{"compound": "AlB2-type titanium diboride", "system": "+3.38% [0001]/[1-100] shear strain", "method": "PBE", "lowest optical phonon at the zone centre (negative if imaginary) [cm⁻¹]": 478.5}
{"compound": "S8Sn3Ti", "space_group": "R-3m", "method": "MACE-MPA-0 (machine-learned potential)", "lowest optical phonon at the zone centre (negative if imaginary) [cm⁻¹]": 53.28}
{"compound": "diantimony tritelluride", "system": "2D sheet, uniaxial ε = -0.8% along the shortest lattice translation", "method": "PBE", "lowest optical phonon at the zone centre (negative if imaginary) [cm⁻¹]": 44.48}
{"compound": "GePdRuSi", "space_group": "Pmn21", "method": "PET-OMat-S (machine-learned potential)", "lowest optical phonon at the zone centre (negative if imaginary) [cm⁻¹]": 93.27}
{"compound": "yttrium monotelluride", "space_group": "P-6m2", "system": "(0001) biaxial strain, ε = +1.5%", "method": "PBE", "lowest optical phonon at the zone centre (negative if imaginary) [cm⁻¹]": 149.7}
{"compound": "orthorhombic calcium dichloride", "space_group": "Pnnm", "method": "r2SCAN", "lowest optical phonon at the zone centre (negative if imaginary) [cm⁻¹]": 47.42}
{"compound": "ScGaAl2N4", "space_group": "P4mm", "method": "PET-OMat-S (machine-learned potential)", "lowest optical phonon at the zone centre (negative if imaginary) [cm⁻¹]": 138.2}
{"compound": "MgSe2Zn", "space_group": "P3m1", "system": "(0001) biaxial strain, ε = +0.8%", "method": "PET-MAD-S 1.6 (machine-learned potential)", "lowest optical phonon at the zone centre (negative if imaginary) [cm⁻¹]": 57.20}
{"compound": "lead zirconate titanate 50/50", "space_group": "P4mm", "system": "(001) biaxial strain, ε = +1.2%", "method": "PBEsol", "lowest optical phonon at the zone centre (negative if imaginary) [cm⁻¹]": -98.33}
{"compound": "hexagonal boron nitride", "system": "at 2 GPa", "method": "GFN1-xTB (tight binding)", "lowest optical phonon at the zone centre (negative if imaginary) [cm⁻¹]": 35.43}
{"compound": "F3LiZn", "space_group": "Pm-3m", "method": "LDA", "lowest optical phonon at the zone centre (negative if imaginary) [cm⁻¹]": -191.7, "mean electronic relative permittivity": 3.723, "long-wavelength refractive index (mean over directions)": 1.929, "birefringence (extraordinary less ordinary index)": 0.000}
{"compound": "AsGaIn2Sb2", "space_group": "Cm", "method": "revPBE+D3(BJ)", "remark": "doubtful: the pseudopotential, basis or grid may have caused an error", "lowest optical phonon at the zone centre (negative if imaginary) [cm⁻¹]": 40.18}
{"compound": "KO3RbSn2", "space_group": "R-3m", "system": "+1% biaxial strain in (0001), no Poisson relaxation", "method": "PBE", "lowest optical phonon at the zone centre (negative if imaginary) [cm⁻¹]": -47.04}
{"compound": "RuAl2", "space_group": "I4/mmm", "system": "-1% uniaxial strain along [100]", "method": "PBEsol", "lowest optical phonon at the zone centre (negative if imaginary) [cm⁻¹]": 253.3}
{"compound": "AlCuPt", "space_group": "P3m1", "system": "at 9 GPa", "method": "PBEsol", "lowest optical phonon at the zone centre (negative if imaginary) [cm⁻¹]": 94.36}
{"compound": "zinc-blende GeSi", "system": "(110) biaxial strain, ε = +2.4%", "method": "PBE+rVV10L", "lowest optical phonon at the zone centre (negative if imaginary) [cm⁻¹]": 379.2}
{"compound": "NbO6Pb2Ti", "space_group": "P4mm", "method": "MACE-MPA-0 (machine-learned potential)", "lowest optical phonon at the zone centre (negative if imaginary) [cm⁻¹]": 38.39}
{"compound": "BLiSe2", "space_group": "Cm", "method": "PET-OMat-S (machine-learned potential)", "lowest optical phonon at the zone centre (negative if imaginary) [cm⁻¹]": 32.91}
{"compound": "hafnium germanate", "space_group": "Cmmm", "method": "PBEsol", "lowest optical phonon at the zone centre (negative if imaginary) [cm⁻¹]": 132.0, "mean electronic relative permittivity": 4.688, "long-wavelength refractive index (mean over directions)": 2.165}
{"compound": "H4NF", "space_group": "P63mc", "system": "+0.5% biaxial strain in the (0001) plane", "method": "LDA", "lowest optical phonon at the zone centre (negative if imaginary) [cm⁻¹]": 58.20, "mean electronic relative permittivity": 1.841, "long-wavelength refractive index (mean over directions)": 1.357, "birefringence (extraordinary less ordinary index)": 0.001, "lab value": "unstrained H4NF (solid, P63mc): refractive index = 1.315 (at 589 nm, hexagonal)"}
{"compound": "Ge7Si", "space_group": "Amm2", "system": "+6.75% [001]/[100] shear strain", "method": "PBE", "lowest optical phonon at the zone centre (negative if imaginary) [cm⁻¹]": 57.81}
{"compound": "SeTeZn2", "space_group": "R3m", "method": "r2SCAN", "lowest optical phonon at the zone centre (negative if imaginary) [cm⁻¹]": 49.47}
{"compound": "In3Lu", "space_group": "Pm-3m", "method": "PET-OMAD-S (machine-learned potential)", "lowest optical phonon at the zone centre (negative if imaginary) [cm⁻¹]": 83.06}
{"compound": "Cd2SeTe2Zn", "space_group": "P3m1", "method": "PBEsol", "lowest optical phonon at the zone centre (negative if imaginary) [cm⁻¹]": 30.70}
{"compound": "CdI2-type hafnium(IV) selenide", "system": "(0001) biaxial strain, ε = +1.5%", "method": "LDA", "lowest optical phonon at the zone centre (negative if imaginary) [cm⁻¹]": 96.70}
{"compound": "Ni3Cu3Sn2", "space_group": "R-3m", "method": "MACE-MPA-0 (machine-learned potential)", "lowest optical phonon at the zone centre (negative if imaginary) [cm⁻¹]": 57.23}
{"compound": "lithium chloride", "space_group": "P63mc", "system": "+1.5% [0001]/[11-20] shear strain", "method": "LDA", "lowest optical phonon at the zone centre (negative if imaginary) [cm⁻¹]": 78.02}
{"compound": "CuPt-ordered AlAs2Ga", "space_group": "R3m", "system": "-1.5% uniaxial strain parallel to [0001]", "method": "MACE-MPA-0 (machine-learned potential)", "lowest optical phonon at the zone centre (negative if imaginary) [cm⁻¹]": 70.33}
{"compound": "Cd2HfGeO6", "space_group": "R3", "method": "PET-MAD-S 1.6 (machine-learned potential)", "lowest optical phonon at the zone centre (negative if imaginary) [cm⁻¹]": 113.0}
{"compound": "sphalerite (zinc monosulfide)", "system": "+1.5% [111] uniaxial strain, lateral dimensions fixed", "method": "PBEsol", "lowest optical phonon at the zone centre (negative if imaginary) [cm⁻¹]": 270.2, "mean electronic relative permittivity": 6.075, "long-wavelength refractive index (mean over directions)": 2.465, "lab value": "unstrained ZnS (cubic, F-43m): electronic permittivity = 5.13; unstrained ZnS (zincblende, F-43m): refractive index = 2.25 (at 10600 nm)"}
{"compound": "Mg3Cu3As4", "space_group": "P-43m", "method": "MACE-MPA-0 (machine-learned potential)", "lowest optical phonon at the zone centre (negative if imaginary) [cm⁻¹]": 52.30}
{"compound": "copper monoiodide", "space_group": "P4/nmm", "system": "-2% uniaxial strain parallel to [110]", "method": "LDA", "lowest optical phonon at the zone centre (negative if imaginary) [cm⁻¹]": 41.82}